PBE gives lead substituting for aluminum (PbAl) in a sheet of MgAl2H8 (1 of 8 replaced) (remark: doubtful: the moment doesn't fit the electron count, so bands are partly filled on this k-mesh) a total magnetic moment per cell of 0.506 Bohr magnetons and a highest spin magnetic moment among all atomic sites of 0.076 Bohr magnetons.
PBEsol gives a (010) slab of ordered Hf0.5Zr0.5O2 in #59 (t_film = 5.4 Å) an electron affinity of 2.35 eV.
HSE06 gives LiSbS2 in #11 a calculated bandgap energy of 0.55 eV.
r2SCAN predicts that a sheet of BiSbSeTe2 (remark: doubtful) has an IP of 5.22 eV.
SevenNet-0 (machine-learned potential) predicts that a neutral tungsten monovacancy (VW) in vacancy-ordered double perovskite Rb2WCl6 (36-atom simulation cell, with respect to the elemental phases) has a defect formation enthalpy ΔHf of 4.09 eV.
LDA gives a (11-20) slab of ordered In0.4Al0.6Sb in #160 (t_film = 6.7 Å) (remark: doubtful: it includes the strain energy of another functional's geometry) an E_surf of 0.64 J/m^2.
PBE gives a thin (110)-oriented layer of ZnTe (roughly 9 angstroms thick) an electron affinity of 3.50 eV.
RPBE predicts that a (100) slab of TiNiSi2 in #31 (t_film = 5.7 Å) has a work function Φ of 4.30 eV.